Calculated properties

| formula | symmetry | system | theory | result |
|---|---|---|---|---|
| NO2Ta2 | P21/m | non-spin-polarized | DFT-r2SCAN | formation energy per atom -1.84 eV per atom |
| O6SeSr2Zn | P21 | - | DFT-r2SCAN | density ρ 4.53 g/cm3; energy above the lowest-energy combination of other phases 34 meV per atom; atomisation energy per atom 4.47 eV per atom |